According to r²SCAN, PbHfS$_3$ (Pnma, orthorhombic) has an electron Frohlich coupling of 2.37, an electron polaron binding of 63 meV, an electron polaron mass of 1.6 m_e, a hole Frohlich coupling of 1.89, a hole polaron binding of 52 meV and a hole polaron mass of 1.1 m_e.

At the r²SCAN level, Zr3SiO8 (I-42m) shows an electron Frohlich coupling of 3.06, an electron polaron binding of 240 meV, an electron polaron mass of 3.3 m_e, a hole Frohlich coupling of 3.77, a hole polaron binding of 299 meV and a hole polaron mass of 6.1 m_e.

At the r2SCAN+rVV10 and r2SCAN level, MgMoO$_4$ (C2/c, monoclinic) shows an electron Frohlich coupling of 3.70, an electron polaron binding of 280 meV, an electron polaron mass of 6.3 m_e and a mean longitudinal polar phonon of 72 meV.

According to r2SCAN+rVV10 and r2SCAN, Sr$_2$GeS$_4$ (Ama2, orthorhombic) has an electron Frohlich coupling of 2.05, an electron polaron binding of 58 meV, an electron polaron mass of 0.83 m_e, a hole Frohlich coupling of 3.53, a hole polaron binding of 102 meV and a hole polaron mass of 3.9 m_e.

According to r²SCAN, Hg(OH)F (P2$_1$2$_1$2$_1$, orthorhombic) has an electron Frohlich coupling of 2.58, an electron polaron binding of 115 meV, an electron polaron mass of 0.97 m_e, a hole Frohlich coupling of 4.87, a hole polaron binding of 228 meV and a hole polaron mass of 8.5 m_e.

At the r²SCAN level, BaGe$_2$F$_6$ (C2/c, monoclinic) shows an electron Frohlich coupling of 7.54, a hole Frohlich coupling of 8.56 and a mean longitudinal polar phonon of 34 meV.

According to r2SCAN+rVV10 and r2SCAN, RbGeI3 (P212121) has an electron Frohlich coupling of 3.80, an electron polaron binding of 58 meV, a hole Frohlich coupling of 3.68, a hole polaron binding of 57 meV, a hole polaron mass of 1.7 m_e and a mean longitudinal polar phonon of 15 meV.

At the r²SCAN level, K2Pb2O3 (I213) shows an electron Frohlich coupling of 1.38, an electron polaron binding of 69 meV, an electron polaron mass of 0.62 m_e, a hole Frohlich coupling of 1.08, a hole polaron binding of 54 meV and a hole polaron mass of 0.39 m_e.